Simulation summary

We ran r2SCANh on rhombohedral KYTe<sub>2</sub> (R-3m) and found that its magnetic moment per atom is 0.00 μB per atom. We ran r2SCAN+rVV10 on tetragonal Sm<sub>16</sub>WZn<sub>7</sub>Sb<sub>32</sub> (I-42m) (remark: 4f moments left out) and found that its magnetic moment per atom is 0.00 μB per atom. When W15CoB16 (C2) is calculated with r2SCAN meta-GGA, the magnetic moment per atom is 0.00 μB per atom. When tetragonal LiMg<sub>6</sub>InO<sub>8</sub> (P4/mmm) is calculated with r2SCAN meta-GGA, the magnetic moment per atom is 0.00 μB per atom.